amorphous In-Ga-Zn oxide (In:Ga:Zn = 1:3:2), O atom (bonded to 2 Ga and 1 Zn; 3.69 Å from the defect) at interstitial H (charge -1; as a hydroxyl; nearest metals Ga at 2.4 Å, Zn at 2.4 Å, In at 2.7 Å, Ga at 3.0 Å and Ga at 3.0 Å) | DFT (r2SCAN) (remark: such values missed their lab check; a learned potential made the glass; metals trap two of the electrons, and in HSE06 such forms are almost never as stable as charge +1) | C_Q(¹⁷O) 4.94 MHz | electric-field-gradient (EFG) asymmetry η 0.43
amorphous phase of In-Ga-Zn-O with 1:3:6 cation stoichiometry, Zn atom (bonded to 5 O; 3.64 Å from the defect) at an O vacancy (charge 0; the missing O was bonded to 1 Ga and 3 Zn; nearest metals Zn at 1.7 Å, Zn at 1.7 Å, Zn at 1.9 Å, Ga at 2.1 Å and Ga at 3.3 Å) | DFT (r2SCAN) (remark: such values missed their lab check; a learned potential made the glass) | ⁶⁷Zn quadrupolar coupling constant C_Q -30.8 MHz | electric-field-gradient (EFG) asymmetry η 0.84
Ag in Fm-3m, Ni on Ag's site at the 1/2⟨110⟩ edge dislocation, Burgers vector 1/2⟨110⟩, line along ⟨112⟩, glide plane (111), one defect per 9.9 Å of line | r2SCAN on PBEsol geometries (remark: this method missed its lab check) | binding energy to the dislocation (positive = attractive) 0.16 eV
wurtzite AlN in P63mc, Ge on Al's site next to Zn on Al's site, charge +1, spin 1/2, about C1 symmetry, nucleus: Al with 4 N at 1.86 to 1.90 Å, 1.9 Å from the atom with the most spin | PBEsol on HSE06 geometries | ²⁷Al quadrupolar coupling constant -3.59 MHz | atomic spin population (Voronoi partitioning) 0.002 electrons
diffusion of the interstitial Cu along the Σ7 (321)[-111] symmetric tilt grain boundary in rock-salt TiN | DFT (r2SCAN) (remark: not checked against measurements) | activation energy for migration along [-111] 2.41 eV
Si2N2O on (001)-oriented Si, Si dangling bond (backed by three Si, a centre of the Pb family) with added Cl near the interface, 0.9 Å into the Si from interface 1 | hybrid DFT (HSE06) (remark: one site in one model; the site was built around H, so may be tight; a lower structure may be missing; not checked against measurements) | passivation energy relative to Cl2 molecules (negative if exothermic) with the Fermi level at Si midgap -1.35 eV | reaction energy ΔE of defect + HCl → passivated defect + 1/2 H2 (Fermi level at Si midgap, negative when exothermic) -0.37 eV
rock-salt magnesium oxide, nitrogen–gallium complex (NO–GaMg), in its lowest form at each charge | hybrid DFT (HSE06) (remark: not checked against measurements) | defect relaxation volume for q = 0 1.8 Å^3 | minimum dE_f/dε over defect orientations for biaxial tensile strain in the (001) plane, charge state 0 -46 meV/% | max. slope of formation energy vs. (001) biaxial tensile strain across orientational variants of the defect, charge 0 -15 meV/% | rate of change of the formation energy with uniaxial-stress tensile strain along [110], q = 0, lowest value over orientations -22 meV/% | strain derivative of the defect formation energy for uniaxial stress along [110] (tensile strain positive), charge state 0, maximum over defect orientations -7 meV/%
gaseous In(OAc), name: (acetato)indium | G0W0@ωB97X-D3(BJ)//ωB97X-D3(BJ) (remark: not checked against measurements) | IE of occupied level 2, numbered from the top with degenerate levels merged 10.5 eV | IE of occupied level 3, numbered from the top with degenerate levels merged 10.8 eV | IE of occupied level 4, numbered from the top with degenerate levels merged 12.5 eV | IE of occupied level 5, numbered from the top with degenerate levels merged 13.5 eV | IE of occupied level 6, numbered from the top with degenerate levels merged 14.2 eV | IE of occupied level 7, numbered from the top with degenerate levels merged 15.7 eV
solid Ir(cod)(C5H5), molecular crystal, space group P21/c, 4 formula units per primitive cell, hypothetical packing copied from the Co analogue | PBE0-D4//rev-vdW-DF2 (remark: the same calculation in rev-vdW-DF2 missed its lab check on differences between like compounds; melting and decomposition are ignored; this method overstates metal-organics' vapor pressures, on average over tenfold) | log10 of the vapor pressure in Pa at 25 °C -0.2 | log10 of the vapor pressure in Pa at 50 °C 1.1 | log10 of the vapor pressure in Pa at 100 °C 3.0 | log10 of the vapor pressure in Pa at 150 °C 4.5 | sublimation point at 1 Torr 348 K
oxygen interstitial (O_i) in a-In-Ga-Zn-O with In:Ga:Zn = 2:1:3, at a site where it rests at charge 0 as a peroxide ion, with O bonded to Zn at 1.95 Å, Zn at 2.13 Å, In at 2.24 Å, and O bonded to Zn at 2.02 Å, Ga at 2.16 Å, Zn at 2.47 Å | hybrid DFT (HSE06) (remark: a learned potential made the glass; not checked against measurements, and a related check on crystals missed; one site in one model) | (0/2−) thermodynamic transition level above the valence band edge 1.39 eV
O interstitial in amorphous Ga2O3, at a site where it rests at charge 0 as a peroxide ion, with O bonded to Ga at 2.14 Å, Ga at 2.16 Å, and O bonded to Ga at 1.84 Å | HISS (remark: a learned potential made the glass; not checked against measurements, and a related check on crystals missed; a single hole may be bound too weakly; one site in one model; a lower form of another sort isn't counted) | effective electron correlation energy (U) -1.36 eV
monoclinic hafnium oxide in P2_1/c, hydrogen–tungsten complex (H_i–W_Hf), net spin 2 μB at charge -1 and 1 μB at charge -2, in a metastable form at charge -2 | hybrid DFT (HSE06) (remark: the host also self-traps holes; such energies were too low in their lab check) | photon energy of vertical emission on hole capture at charge -2, if radiative 4.36 eV
reaction Al(C2H5)(dmap)* → Al(dmap)* + C2H5* on Al-terminated NiAl(100), dmap: 1-dimethylamino-2-propoxide | r2SCAN+rVV10//rev-vdW-DF2 (remark: the same calculation in rev-vdW-DF2 missed its lab check; the barrier may be far too high, as the path may not begin at the reactant's lowest pose; no saddle, as the path falls straight to the products) | peak energy of the proposed reaction pathway with respect to the adsorbed reactant 0.24 eV
Ir(Me-amd)(CO)2 adsorbed on Ir(111) precovered with 23.0 B per nm², 1.61 nm² cell, Me-amd: N,N'-dimethylacetamidinate | RPBE//rev-vdW-DF2 (remark: the same calculation in rev-vdW-DF2 missed its lab check on clean surfaces; the layer has a lower arrangement that the search missed; the search may have missed a lower arrangement of the layer) | Ead (negative = bound) -1.32 eV
ordered Hf0.5Zr0.5O2 in Pc, vacancy–vacancy complex (VZr–VO), on the O site with 1 Hf + 2 Zr neighbours at a mean 2.11 Å, net spin 0 μB at charge 0 and 1 μB at charge -1 | DD-r2SCAN (remark: one charge is never the lowest (negative U); such values missed their lab check) | effective vibrational quantum ħΩ at charge 0 along the generalized coordinate Q between charge states 0 and -1 76 meV | relaxation energy in charge state -1, from the equilibrium geometry of charge state 0 4.00 eV | HR factor, q = -1, starting at the q = 0 geometry 120 | effective vibrational quantum ħΩ at charge -1 along the generalized coordinate Q between charge states 0 and -1 33 meV
MoO(OH)Cl2(a) + H(a) → MoOCl2(a) + H2O(a) on Mo5Si3(110) (Si-terminated) | harmonic transition-state theory on rev-vdW-DF2 (remark: this method missed its lab check on barriers; a bond is so stretched that an adsorbate may be little more than its pieces; close to its periodic image, so may depend on the cell's size; the barrier may be far too high, as the path may not begin at the reactant's lowest pose; only an estimate, as no saddle converged) | log10 of the forward rate constant in s⁻¹ at 200 °C, per site at unit coverages -7.2 | log10 of the forward rate constant in s⁻¹ at 300 °C, per site at unit coverages -3.7 | log10 of the forward rate constant in s⁻¹ at 400 °C, per site at unit coverages -1.2
amorphous phase of In-Ga-Zn-O with 3:2:1 cation stoichiometry, O atom (bonded to 3 In; 2.91 Å from the defect) at an O vacancy holding one H (charge -1; as H on metal; the missing O was bonded to 2 In, 1 Ga and 1 Zn; nearest metals Ga at 1.9 Å, Zn at 2.1 Å, In at 2.2 Å, In at 2.4 Å and In at 3.6 Å) | DFT (r2SCAN) (remark: such values missed their lab check; a learned potential made the glass; it may ionize in a larger cell; metals trap two of the electrons, and in HSE06 such forms are almost never as stable as charge +1) | C_Q(¹⁷O) 5.39 MHz | electric-field-gradient (EFG) asymmetry η 0.56
MoSi2 in I4/mmm, Fe on Si's site, rich limits set by the pure elements or spontaneous vacancies, ignoring other compounds | RPBE on r2SCAN geometries (remark: not checked against measurements; may not be converged with the cell's size) | solution energy of Fe under Mo-rich conditions, relative to bulk Fe 1.17 eV | solution energy of Fe under Si-rich conditions, relative to bulk Fe 1.86 eV
a-Ga-Zn-O (cation ratio Ga:Zn = 2:1), Ga atom (neighbours O at 1.83, 1.85, 1.87 and 1.88 Å; nearest metal Ga at 2.87 Å; 3.97 Å from the defect) at interstitial H (charge +1; as a hydroxyl; nearest metals Ga at 2.3 Å, Ga at 2.4 Å, Ga at 2.6 Å, Zn at 2.6 Å and Zn at 3.0 Å) | LAK on r2SCAN geometries (remark: such values missed their lab check; a learned potential made the glass) | NQCC C_Q for Ga-71 -6.6 MHz | electric-field-gradient (EFG) asymmetry η 0.34
diamond-cubic Ge (Fd-3m) with 3.12% of its atoms replaced by Cd (1.4×10²¹ cm⁻³), periodic array of neutral dopants, at the undoped r2SCAN lattice, no spin-orbit coupling, conduction band edge taken at L | HSE06 on r2SCAN geometries (remark: this method missed its lab check; the band edge that is followed isn't the host's outermost in this method) | calculated shift in band-gap energy when the undoped host is given as many holes, balanced by a uniform negative background charge -0.034 eV
BeTe in F-43m, cleavage on the (100) plane, cut between atomic planes 1.42 Å apart, with Be outermost on one side and Te on the other | DFT (r2SCAN) (remark: not checked against measurements; may depend on the slab's thickness) | rigid W_sep (both faces together, unrelaxed) 3.65 J m⁻² | unrelaxed work of separation per bond broken 1.82 eV
reaction Hf(N(CH3)2)Cp(NH)* → HfCp(NH)* + N(CH3)2* on Hf/N-terminated HfN(100) | RPBE//rev-vdW-DF2 | ETS − EIS, with the adsorbed reactant as initial state 1.34 eV
hexagonal lanthanum oxide, zinc atom occupying a lanthanum lattice site (ZnLa), charge +1, spin 1, about Cs symmetry, nucleus: La with 7 O at 2.34 to 2.80 Å, 2.76 Å from the atom with the most spin, mean of 2 alike | DD-PBE0 on HSE06 geometries (remark: a lower, rearranged state exists; the isotropic part lacks core polarization) | A_iso(¹³⁹La) -7.56 MHz | b(¹³⁹La) (A∥ = a_iso + 2b) 0.57 MHz
anatase TiO2 with 1 Y for Ti and 1 V for Ti in 16 formula units, lowest arrangement found, stress-free | DFT (LDA) (remark: the same calculation in r2SCAN+rVV10 missed its lab check; the rutile cell can't hold a distortion that may lower it; these methods wrongly put other TiO2 phases below rutile) | total energy with respect to the rutile phase -19.5 meV per formula unit